Computed values

[LDA] ordered K0.5Na1.5Ga3 in I4mm (remark: doubtful: the cell and its end members may not have kept one structure): ΔH_mix relative to K2Ga3 (I4/mmm) and Na2Ga3 (I4/mmm) = 7.692 meV per atom